DFT results

* Ag4I2BrCl [I-42m, no. 121]: r²SCAN+rVV10 theoretical least direct gap 1.73 eV, theoretical band gap with spin-orbit coupling 1.59 eV
* Rb3Hg2F9 [P-3m1, no. 164]: hybrid DFT (HSE06) theoretical least direct gap 0.47 eV, theoretical band gap with spin-orbit coupling 0.47 eV
* MoTeSe [P-6m2, no. 187]: hybrid DFT (HSE06) theoretical least direct gap 0.79 eV, theoretical band gap with spin-orbit coupling 0.60 eV, theoretical least direct gap with spin-orbit coupling 0.60 eV
* CeCr(AsO4)2 [P-3, no. 147]: hybrid DFT (HSE06) theoretical least direct gap 4.80 eV